First-principles data

atomic N adsorbed on GaN(0001), with three Cl for every four top Ga atoms, coverage 0.95 per nm², reacted: NCl (with Cl from the surface, on Ga); RPBE-D3//r²SCAN+rVV10 (remark: not checked against measurements; the slab has an unscreened polarization field; other products may be lower); reactive adsorption energy from the gas (negative if exothermic) -2.00 eV
BF$_3$ + bare rutile SnO$_2$(110) system, coverage 0.78 per nm², reacted: split into BF2 (on O and Sn) and F (on Sn), 1 B-F bond opened; RPBE-D3//r²SCAN+rVV10 (remark: not checked against measurements; depends on the slab's thickness; other products may be lower); reactive adsorption energy from the gas (negative if exothermic) -1.56 eV
SF$_6$(ads) on bare β-phase Si$_3$N$_4$(0001), coverage 0.67 per nm², reacted: split into SF2 (on N) and 4 × F (on Si), 4 S-F bonds opened; rev-vdW-DF2//r²SCAN+rVV10 (remark: not checked against measurements; the surface is metastable, as it has a lower form; other products may be lower); reactive adsorption energy from the gas (negative if exothermic) -12.57 eV
acetylacetone (enol) adsorbed on bare amorphous Al2O3, coverage 0.90 per nm², reacted: split into C5H7O2 (on Al) and H (on O), 1 O-H bond opened; r²SCAN+rVV10 (remark: not checked against measurements; one small patch, and a learned potential made the glass; other products may be lower); reactive adsorption energy from the gas (negative if exothermic) -3.03 eV
GaMe3 adsorbed on Ge(100)-(2×1), with one SH and one H on each dimer, and every SH on the same side of the row, coverage 0.78 per nm², reacted: split into GaC2H7S (with SH from the surface, unbound) and CH3 (on Ge), 1 Ga-C bond opened; rev-vdW-DF2//r²SCAN+rVV10 (remark: not checked against measurements; other products may be lower); reactive adsorption energy from the gas (negative if exothermic) -0.88 eV